Simulation summary

Sb diffusion via vacancies in rhodium silicide in Pnma (Si-site species + V_Si pair, cell setting b < a < c, chemical-potential range cut off by elemental precipitation or spontaneous vacancies, stability against other compounds not imposed) was studied in PBEsol on r2SCAN geometries (remark: the same calculation in r2SCAN missed its lab check; diffusion in real samples may be far faster), where its Q with thermal equilibrium vacancies (Rh-rich limit) equals 2.61 eV and its Q with thermal equilibrium vacancies (Si-rich limit) equals 4.38 eV.
A Ni-on-Ga substitution in zinc blende gallium arsenide (charge state 0, 3 unpaired spins, defect concentration 1e20 cm⁻³) was studied in HSE06 (partly with r2SCAN force constants) + T-matrix and Boltzmann transport (remark: the same calculation in r2SCAN missed its lab check; leaves out scattering by the defect's spin or reorientation; from a small supercell, whose images affect the defect strongly), where its average phonon-defect relaxation rate 1/τ at 0.5 THz, force-constant change only equals 0.043 ns⁻¹, its average phonon-defect relaxation rate 1/τ at 1 THz, force-constant change only equals 1.7 ns⁻¹, its average phonon-defect relaxation rate 1/τ at 1.5 THz, force-constant change only equals 19 ns⁻¹, its average phonon-defect relaxation rate 1/τ at 2 THz, force-constant change only equals 25 ns⁻¹, its average phonon-defect relaxation rate 1/τ at 3 THz, force-constant change only equals 38 ns⁻¹ and its average phonon-defect relaxation rate 1/τ at 4 THz, force-constant change only equals 9.3 ns⁻¹.
Within rev-vdW-DF2, the band of the bend of CH bonded to two C and Hf (the 5th highest in wavenumber of 6 such; 2 modes per cell) at the reacting site before the step O-Hf(C5H5)(NMe2)(OH)* + H2O → O-Hf(C5H5)(OH)2* + HNMe2 (earlier: HfCp(NMe2)3 binds at O-H and loses NMe2 as HNMe2, then H2O replaces the grafted group's NMe2 with OH, releasing HNMe2) on (101)-oriented alpha-cristobalite SiO₂ with 4.9 Q3 Si-OH surface sites per nm² (computational cell 1.6 nm² in area) (remark: not checked against measurements) is found to have an out-of-plane IR intensity per cell of 0.2 km/mol.
An O atom (of a hydroxyl; neighbours Ga at 1.91 Å (which has 4 O), Zn at 2.02 Å (4 O); H at 0.984 Å; 0.98 Å from the defect) at interstitial H (charge +1; as a hydroxyl; nearest metals Ga at 2.5 Å, Zn at 2.5 Å, Zn at 2.8 Å, Ga at 3.0 Å and Zn at 3.3 Å) in amorphous oxide of Ga and Zn in the atomic ratio 1:2 was studied in r2SCAN ΔSCF (remark: a learned potential made the glass; includes a lasting rearrangement of the glass; without the cell's charged background, about 0.2 eV higher per unit of positive charge), where its O 1s core-level binding energy shift relative to the O average in the defect-free film equals 1.36 eV.
Within rev-vdW-DF2, the reaction Ir(CH2CHCH2)3* → Ir(CH2CHCH2)2(CH2CCH2)* + H* on Ir(111) precovered with 5.6 NH per nm² (1.61 nm² cell) (remark: this method missed its lab check on clean surfaces' barriers; the layer has a lower arrangement that the search missed; the search may have missed a lower arrangement of the layer; it binds differently on the clean surface) is found to have a ΔE_TS relative to the clean surface (gas-phase reference for both) of 1.10 eV.
The reaction O(surface) + F2(g) → 2 F(surface) + 1/2 O2(g) on initially pristine α-Al₂O₃(1-102) after substitution of 2 F for each of 8.2 O atoms per nm² (periodic surface cell, 1.22 nm² in area) was studied in HSE06//r2SCAN+rVV10 (remark: not checked against measurements; a rebuilt layer, which a real surface needn't reach), where its mean ΔE_rxn from zero up to this coverage equals -5.19 eV.
Within RPBE at r2SCAN's lattice, a Cl-on-Te substitution complexed with a missing Cd atom in zinc blende cadmium telluride (charge -1, C3v symmetry, atom: the defect's Cl, with 3 Cd as neighbours) is found to have an Einstein frequency along the stiffest axis (all other atoms fixed, 64-site supercell, single k-point) of 133 1/cm.
A Hf-on-Si substitution complexed with a missing N atom in β-silicon nitride (N sublattice position coordinated by 3 Si atoms, mean separation 1.73 Å, total spin magnetization 0 μB (charge state +3), 1 μB (charge state +2), metastable state of the +2 defect) was studied in r²SCAN (remark: one charge is never the lowest (negative U); one vibration describes it poorly; one charge would lose its carrier to a band; such barriers missed their lab check, and real ones can be far lower), where its classical thermal barrier for hole capture from the 1D configuration-coordinate model, starting charge state +2 equals 0.60 eV.
Within r²SCAN, an O atom (bonded to 1 In and 3 Zn; 3.49 Å from the defect) at an O vacancy holding one H (charge +1; as H on metal; the missing O was bonded to 2 In and 2 Zn; nearest metals Zn at 2.0 Å, In at 2.2 Å, Zn at 2.3 Å, In at 2.4 Å and In at 2.8 Å) in amorphous oxide of In and Zn in the atomic ratio 1:5 (remark: such values missed their lab check; a learned potential made the glass) is found to have a ¹⁷O C_Q of 3.16 MHz and a quadrupolar asymmetry parameter η_Q of 0.50.
Within r2SCAN on r2SCAN+rVV10 geometries, a Si atom (in Br3Si; bonded to 3 Br, and to Ti of the surface) of reacted SiBr4 (split into Br3Si (on Ti) and Br (on Ti)) on pristine TiN(100) (adsorbed at a surface density of 0.86 × 10¹⁴ per cm²) (remark: other products may be lower) is found to have a Bader effective charge of silicon in the ground state of 1.33 e, a QTAIM charge of Si in the presence of the core hole, including the hole's charge of 0.61 e and a screening electrons gained by the adsorbate with the core hole (Bader count, which overstates charge transfer) of 0.85.
Within r2SCAN on r2SCAN+rVV10 geometries, a surface Mo atom (bonded to H and 10 Mo; level with the adsorbate-free surface's top heavy atom; one of 2 alike) beside the adsorbed product of the step AlHMe2 → AlMe2* + H* on clean Mo(110) (adsorbed at a surface density of 0.89 × 10¹⁴ per cm²) (remark: the product may have lower forms) is found to have a Bader effective charge of molybdenum in the ground state of 0.08 e, a QTAIM charge of Mo in the presence of the core hole, including the hole's charge of -0.36 e and an initial-state Mo 3d5/2 CLS range over like atoms (max − min) of 0.11 eV.
the gas-phase dissociative ionization e⁻ + GaMe(NMe2) → GaMe + NMe2⁺ (rearranged) + 2 e⁻ was studied in B2GP-PLYP-D3(BJ)//ωB97X-D3(BJ) (remark: not checked against measurements), where its thermochemical threshold E_th(0 K) equals 7.36 eV.
Within PBEsol on HSE06 geometries, a Li-on-Ga substitution complexed with a Mn-on-Ga substitution in α-gallium nitride (q = -2, S = 2, approx. Cs point group) is found to have a net unpaired spin on all gallium atoms combined of 0.16 electrons, a net unpaired spin on all lithium atoms combined of 0.00 electrons, a net unpaired spin on all manganese atoms combined of 3.57 electrons and a net unpaired spin on all nitrogen atoms combined of 0.27 electrons.
the reaction HI* → H* + I* on Al-terminated γ-TiAl(110) precovered with 7.3 I per nm² (slab area 1.37 × 10⁻¹⁴ cm² per cell) was studied in RPBE//rev-vdW-DF2 (remark: the layer has a lower arrangement that the search missed; the surface itself rearranges; counts from the reactant's rearranged layer; the search may have missed a lower arrangement of the layer; may include a further rebuilding of the surface), where its transition-state energy relative to the gas-phase reactant equals 0.95 eV.
Within optB88-vdW//rev-vdW-DF2, Si₂Cl₆* → SiCl₂SiCl₃* + Cl* on Si-terminated CoSi₂(111) with 16.1 Si/nm² preadsorbed (slab area 1.12 × 10⁻¹⁴ cm² per cell) (remark: the same calculation in rev-vdW-DF2 missed its lab check on clean surfaces' barriers) is found to have a transition-state energy relative to the adsorbed reactant of 0.76 eV, a transition-state energy relative to the gas-phase reactant of 0.13 eV and a ΔE_TS relative to the clean surface (gas-phase reference for both) of -0.15 eV.
An Y-on-La substitution complexed with a Zr-on-La substitution in hexagonal lanthanum oxide in P-3m1 (0 charge state, S = 1/2, symmetry close to Cs) was studied in DD-PBE0 on HSE06 geometries (remark: this charge is never the stable one), where its net unpaired spin on all lanthanum atoms combined equals 0.36 electrons, its net unpaired spin on all oxygen atoms combined equals 0.47 electrons, its net unpaired spin on all yttrium atoms combined equals 0.00 electrons and its net unpaired spin on all zirconium atoms combined equals 0.17 electrons.
the barium fluoride (100) surface in Fm-3m (fluorite-type structure, 15.5 Å slab, relaxed in the 1×1 cell, a cut that shares one atomic plane's atoms between the two sides, with F outermost on both sides, for the outermost F atom) was studied in r²SCAN, where its vertical shift from the bulk lattice site (positive towards the vacuum) equals -0.55 Å, its in-plane displacement from the bulk position equals 0.96 Å, its partial charge from Bader analysis equals -0.86 e and its nearest F–Ba separation equals 2.551 Å.
Within r²SCAN, substitutional Sb at a Si site of the coincidence interface joining Si-terminated NiSi₂(111) to N-terminated TiN(111) (solute on an Si site 1.3 Å from the interface, one per 0.88 nm², 7:12 cell match, 10.9° rotation, TiN strain -2.8% and -2.8%) (remark: not checked against measurements; an idealized interface, with no sites tried inside the TiN) is found to have an E_seg vs. substitutional solute in bulk NiSi₂ (E_seg < 0: segregation favored) of -1.36 eV.
A metal with a share of the trapped electrons at interstitial H (charge -1; with two electrons trapped on metals) in amorphous In-Ga-Zn oxide (In:Ga:Zn = 3:1:2) was studied in r2SCAN ΔSCF (remark: not checked against measurements; a learned potential made the glass; without the cell's charged background, about 0.2 eV higher per unit of positive charge; most sites may ionize in a larger cell; some sites include a lasting rearrangement of the glass; most sites are probably less stable than at charge +1), where its site-averaged Ga 2p CLS (7 Ga sites, site BE minus mean Ga BE in the defect-free film) equals -0.63 eV, its minimum Ga 2p core-level binding-energy shift over 7 Ga sites (relative to the Ga mean in the defect-free film) equals -1.02 eV and its Ga 2p BE shift vs. the defect-free film's Ga mean (highest of 7 sites occupied by Ga) equals -0.22 eV.
A Ti-on-Zr substitution complexed with a F interstitial in monoclinic zirconia (charge -2, spin 1/2, about C1 symmetry, nucleus: Ti with 7 O at 1.97 to 2.44 Å, part of the defect and with the most spin) was studied in DD-PBE0 on HSE06 geometries, where its Voronoi atomic spin population ρ equals 0.895 electrons.
A neutral Sb atom on Si's site in hydrogen-covered Si(001) with a (2×1) reconstruction (simulation box cross-sectional area: 2.36 nm2) was studied in RPBE//r2SCAN+rVV10 (remark: r2SCAN+rVV10 missed its lab check; a state is metallic, and so sensitive to the k-mesh), where its segregation energy from the ninth atomic layer to the top atomic layer (negative if favourable) equals 0.30 eV, its segregation energy from the ninth atomic layer to the second atomic layer, negative if favorable equals -0.06 eV, its segregation energy L9 → L3 (between dimer rows), negative if segregation is favoured equals -0.10 eV, its segregation energy from the ninth atomic layer to the third atomic layer (under a dimer row), negative if favorable equals 0.08 eV, its segregation energy, ninth to fourth atomic layer between the dimer rows, negative values favorable equals -0.09 eV and its layer-9-to-layer-4 segregation energy at an under-row site, negative for favourable segregation equals 0.12 eV.
The band of the umbrella of SiH3 bonded to Si (one mode per cell) at the reacting site after the step SiH3Cl(g) → SiH3* + Cl* (at the two atoms of one dimer (bare Si and bare Si)) on (001) face of silicon (2×1 structure, rest of the surface covered with H) (computational cell 2.4 nm² in area) was studied in PBEsol (remark: not checked against measurements; the product may have lower forms; rough, from few k-points), where its infrared intensity per cell, sum of the two in-plane polarizations equals 110 km/mol.
Ta6 cluster adsorbed on monolayer MoSe₂ (most favorable stacked or standing-up configuration) was studied in r2SCAN+rVV10, where its shortest Ta-Ta distance in the cluster equals 2.60 Å, its shortest adsorbate–Se(surface) distance equals 2.54 Å, its total Bader charge of the cluster equals 1.97 e, its μ_spin(cluster), Hirshfeld equals 1.5 μ_B and its adhesion energy from a single-point free-cluster reference at the supported geometry (positive if bound) equals 6.37 eV.
Within r2SCAN on HSE06 geometries, a F-on-O substitution complexed with a Zr-on-Hf substitution in monoclinic hafnium oxide in P2₁/c (q = 0, S = 1/2, 3-fold coordinated O site with a mean Hf–O distance of 2.08 Å, approximate C1 symmetry) is found to have a net unpaired spin on all fluorine atoms combined of 0.05 electrons, a net unpaired spin on all hafnium atoms combined of 0.21 electrons, a net unpaired spin on all oxygen atoms combined of 0.26 electrons and a net unpaired spin on all zirconium atoms combined of 0.47 electrons.
The band of the rock of BH2 bonded to two Ge (mixed with the twist of BH2 bonded to two Ge; one mode per cell) at the reacting site after the step B2H6(g) → BH3* + BH3(g) (at the two atoms of one dimer (bare Ge and bare Ge)) on otherwise H-covered Ge(001)-2×1 (2.6 nm² cell) was studied in PBEsol (remark: not checked against measurements; the product may have lower forms; rough, from few k-points), where its infrared intensity per cell, sum of the two in-plane polarizations equals 290 km/mol.
A Pd interstitial in ordered Ga₀.₁₂₅Al₀.₈₇₅N in Cm (ordered alloy, elemental reference states for all atomic chemical potentials) was studied in rev-vdW-DF2 with HSE06 band edges (remark: a lower state may be missing; not converged with the cell's size; not checked against measurements), where its midgap formation energy equals 7.03 eV and its equilibrium charge state for a mid-gap Fermi level equals 0.00 e.
An O atom (bonded to 3 Ga; to 2 Ga and 1 Zn without the defect; 3.12 Å from the defect) at interstitial H (charge -1; as H on metal; nearest metals Ga at 1.5 Å, Zn at 2.8 Å, Zn at 2.9 Å, Ga at 3.1 Å and Ga at 3.2 Å) in amorphous oxide of Ga and Zn in the atomic ratio 1:1 was studied in r²SCAN (remark: not checked against measurements; a learned potential made the glass; usually not the lowest form at this charge; without the cell's charged background, about 0.2 eV higher per unit of positive charge; with the core hole its sign may differ), where its O 1s binding energy shift in the initial-state approximation, relative to the O mean in the pristine film equals -0.67 eV and its O 1s binding energy shift without final-state effects, relative to the same atom in the absence of the defect equals -0.53 eV.
A Si-on-Hf substitution complexed with a Sr-on-Hf substitution in ordered Hf₀.₅Zr₀.₅O₂ in Pc (polar orthorhombic phase, Hf and Zr in alternate (001) planes, charge -1, spin 1/2, about C1 symmetry, nucleus: Sr with 8 O at 2.35 to 2.93 Å, part of the defect, 4.54 Å from the atom with the most spin) was studied in PBEsol on HSE06 geometries (remark: this charge is never the stable one; the sign means little, as η is near 1), where its nuclear quadrupole coupling constant of ⁸⁷Sr equals -65.1 MHz.
Within r²SCAN, an O atom (bonded to 3 In and 1 Zn; 2.49 Å from the defect) at an O vacancy (charge 0; the missing O was bonded to 4 In; nearest metals In at 1.7 Å, In at 2.1 Å, In at 2.1 Å, In at 2.3 Å and Ga at 3.3 Å) in a-InGaZnO (In:Ga:Zn = 3:2:1) (remark: such values missed their lab check; a learned potential made the glass) is found to have a ¹⁷O C_Q of 4.16 MHz and a quadrupolar asymmetry parameter η_Q of 0.69.
An Os-on-C substitution in tantalum carbide in Fm-3m (element-rich limits at μ_i = μ_i(pure element) or where a vacancy formation energy reaches zero, other compounds neglected) was studied in r²SCAN (remark: not checked against measurements), where its solution energy of Os under Ta-rich conditions, relative to bulk Os equals 6.20 eV and its solution energy of Os under C-rich conditions, relative to bulk Os equals 6.83 eV.
Within rev-vdW-DF2, an ordered monolayer of the carboxylic acid C11H5F17O2 (R-COOH → RCOO* + ½ H2, R = 1H,1H,2H,2H-perfluorodecyl) on bare WC(0001), ending in W (remark: this kind of calculation missed its lab check; at one density or more, a carboxylate has bent over, and binds through its carbon too) is found to have a most stable coverage by energy per molecule (among 2.28, 2.73 and 3.42) of 3.42 molecules/nm².
Within HSE06, a Mg-on-Si substitution complexed with antisite Si on the C sublattice in 4H-silicon carbide (4H polytype, charge -1, spin 1/2, on the quasi-cubic site of C and the quasi-cubic site of Si, about C3v symmetry, nucleus: Si with 4 C at 1.90 to 1.91 Å, 3.26 Å from the atom with the most spin) is found to have a Voronoi atomic spin population ρ of 0.006 electrons, a PAW-sphere s spin population of the atom of 0.003 electrons and a PAW-sphere p spin population of the atom of -0.001 electrons.